Calculated properties

* strontium zirconium oxide (SrZr₂O₅) in Pnma, #62: HSE06 hybrid DFT E_form -3.41 eV/atom
* HgCdSe2 in P-4m2: r2SCAN+rVV10 E_form -0.47 eV/atom
* In2TeSe in R3m: r2SCAN+rVV10 E_form -0.53 eV/atom
* calcium magnesium niobium fluoride (Ca₇MgNb₈F₄₈) in P1̄, #2: r2SCAN meta-GGA E_form -3.60 eV/atom
* intermetallic Pd₄Au₃ in Immm, #71: revTPSS E_form -0.07 eV/atom
* copper cadmium manganese oxide (Cu₃₂Cd₁₅MnO₆₄) in I4̄, #82: r2SCAN+U E_form -0.86 eV/atom
* Rb₁₆Li₈Al₈H₄₇F in P1, #1: r2SCANh E_form -0.43 eV/atom
* Sc2Mo in Cmcm: r2SCAN meta-GGA E_form 0.19 eV/atom
* bismuth indium selenide (BiIn₇Se₂₀) in Cm, #8: r2SCAN+rVV10 E_form -0.39 eV/atom
* Zn₃Te₂Se in Cc, #9: r2SCAN+rVV10 E_form -0.62 eV/atom
* intermetallic ZrPd₆Au in P4/mmm, #123: r2SCAN meta-GGA E_form -0.49 eV/atom
* nickel thiocyanate in C2/m, #12: r2SCAN+rVV10 E_form 0.10 eV/atom; vs experiment: formation enthalpy = 22.8 kcal/mol (298 K)
* Ag₄TeS₅ in P1̄, #2: r2SCANh E_form -0.01 eV/atom
* Cd8Se7S in F-43m: r2SCAN meta-GGA E_form -0.77 eV/atom
* chromium uranium selenide (CrUSe₄) in P2₁/m, #11: r2SCAN+rVV10 E_form -1.03 eV/atom
* Zn2GeSiAs4 in I-4: r2SCAN meta-GGA E_form -0.25 eV/atom
* Y₃ONS₂ in C2/m, #12: HSE06 hybrid DFT E_form -2.57 eV/atom
* InSbSe in Pm, #6: r2SCAN+rVV10 E_form -0.41 eV/atom
* Sc4SiTe3 in P2/c: r2SCAN meta-GGA E_form -1.24 eV/atom
* barium strontium zinc oxide (Ba₁₈Sr₃₅ZnO₅₄) in P1, #1: r2SCAN meta-GGA E_form -2.85 eV/atom
* scandium tantalum carbide (ScTa₅C₅) in C2/m, #12: r2SCAN meta-GGA E_form -0.75 eV/atom
* barium yttrium aluminum oxide (Ba₆Y₂Al₄O₁₅) in P2/c, #13: r2SCAN meta-GGA E_form -3.33 eV/atom
* copper mercury indium selenide (CuHg₂InSe₄) in I4̄2m, #121: HSE06 hybrid DFT E_form -0.45 eV/atom
* calcium copper fluoride (CaCuF₅) in C2/c, #15: r2SCAN meta-GGA E_form -2.76 eV/atom
* Be₈Cd₈Sn₁₆AsP₃₁ in P1, #1: r2SCANh E_form -0.22 eV/atom
* AgCuZnSiTe₄ in I4̄, #82: r2SCAN+rVV10 E_form -0.18 eV/atom
* BaSr₁₁Co₆Si₁₂O₄₂ in P1, #1: r2SCAN+U E_form -3.02 eV/atom
* Y5Si3 in P63/mcm: r2SCAN+rVV10 E_form -0.80 eV/atom
* intermetallic PdCu₅ in Cmmm, #65: r2SCAN meta-GGA E_form -0.07 eV/atom
* rubidium dysprosium silver telluride (RbDy₂Ag₃Te₅) in Cmcm, #63: r2SCAN meta-GGA E_form -1.04 eV/atom
* IrPt5 in P-3m1: r2SCAN meta-GGA E_form 0.03 eV/atom
* melilite Sr₂CoSi₂O₇: r2SCANh E_form -2.99 eV/atom